Calculated properties

| Crystal | Symmetry | System | Method | Remark | Work function [eV] |
|---|---|---|---|---|---|
| CuMg₄Zn(100) slab | No. 97 | 6.5 Å film | DFT-PBEsol | - | 3.44 |
| BiSc₅(100) slab | No. 65 | 4.5 Å film | DFT-r2SCAN | - | 3.30 |
| Zr3O2 | - | (10-11) film, about 12 Å thick, with Sn for the outermost Zr | DFT-HSE06 | doubtful: this k-mesh is coarse for a metal | 3.65 |
| CoMn₈(100) slab | No. 139 | 11.0 Å film | DFT-PBEsol | doubtful | 4.10 |
| BaPt2GeBi | P21/m | (100) surface, 4.8 Å film | DFT-HSE06 | - | 3.01 |
| Ag₂InMg₂ | - | thin film exposing the (100) face, about 8 Å thick (on the ordered crystal's own axes) | DFT-HSE06 | - | 3.83 |
| B19 IrW(110) slab | - | 3.5 Å film | DFT-PBEsol | - | 4.63 |
| FeScSi | - | thin film exposing the (100) face, about 10 Å thick (on the ordered crystal's own axes), with Mn for the outermost Fe | DFT-r2SCAN | doubtful: the cell isn't fully relaxed | 3.88 |
| CoPdTi₄(101) slab | No. 123 | 11.4 Å film | WC | - | 2.77 |
| MoO₂Sc(101̄0) slab | No. 166 | 3.5 Å film | DFT-r2SCAN | - | 3.90 |
| Ag₂LaMg(101̄0) slab | No. 194 | 4.2 Å film | DFT-PBEsol | - | 3.13 |
| AgBa₂ | - | thin film exposing the (100) face, about 12 Å thick | DFT-PBEsol | - | 2.72 |
| Ge₂InPd₇(100) slab | No. 139 | 8.0 Å film | DFT-PBEsol | - | 4.64 |
| Mo2CoNiSi2 | R3m | (11-20) surface, 7.7 Å film | DFT-PBEsol | - | 4.77 |
| Cs₄O₄Pt(010) slab | No. 12 | 13.2 Å film | DFT-PBEsol | - | 3.40 |
| Mo₂O₆V(001) slab | No. 136 | 16.6 Å film | DFT-PBEsol | - | 4.00 |
| MnRhCoZn | F-43m | (110) surface, 6.1 Å film | DFT-HSE06 | doubtful | 4.45 |
| Ga₂PdRu(110) slab | No. 225 | 4.3 Å film | DFT (LDA) | - | 4.92 |
| Fe₂GeHf(110) slab | No. 225 | 12.5 Å film | DFT-r2SCAN | doubtful: the run may have ended in a false, metastable or unconverged electronic or spin state | 3.99 |
| Mo₃V(110) slab | No. 225 | 8.7 Å film | HISS | - | 4.72 |
| Ti2Ta | P6/mmm | (10-11) surface, 9.1 Å film | DFT-PBEsol | doubtful: a label or description may not fit the structure that was computed | 4.55 |
| Ba₅Ca(110) slab | No. 123 | 10.3 Å film | DFT-r2SCAN | - | 2.42 |
| Hf₄N₄V(110) slab | No. 87 | 19.5 Å film | DFT-PBEsol | - | 2.96 |
| AgSiY(100) slab | No. 62 | 14.1 Å film | DFT (LDA) | - | 2.69 |
| GaNi₄Pt₄(100) slab | No. 139 | 7.8 Å film | GAM | - | 4.62 |
| Ge₃NiPt₅(010) slab | No. 38 | 5.8 Å film | DFT-HSE06 | - | 5.04 |
| Mo₅TiV₆(010) slab | No. 65 | 6.5 Å film | r²SCAN+SOC | - | 4.80 |
| Mg2ZrTi | - | (110) film, about 8 Å thick, with Zn for the outermost Mg | DFT-HSE06 | - | 3.53 |
| ScZr2Zn6 | P6/mmm | (10-10) surface, 19.2 Å film | vdW-DF2 | - | 4.60 |
| Ag₄PdSn(100) slab | No. 12 | 8.6 Å film | TM | doubtful | 4.30 |
| RuSi₃Sr(100) slab | No. 107 | 8.4 Å film | DFT-r2SCAN | - | 3.56 |
| Hf₅MnSb₂(101) slab | No. 140 | 12.2 Å film | DFT-r2SCAN | doubtful | 3.66 |